DFT results

formula	functional	remark	W_sep [J m⁻²]
fcc Al(100)/cubic BaS(100)	r²SCAN+rVV10	this method failed a lab check: work of separation	0.564
hexagonal Ta5N6(10-12)/trigonal SrSb2O6(10-11)	r²SCAN+rVV10	this method failed a lab check: work of separation	2.84